First-principles data

r2SCAN meta-GGA predicts that Ni at the Σ9 (114)[1-10] symmetric tilt grain boundary in bcc W (substituting for W 1.3 Å from the boundary plane, one solute atom per 0.85 nm²) (remark: this method missed its lab check) has a segregation energy relative to a substitutional site in bulk W (negative = favorable segregation) of -1.10 eV.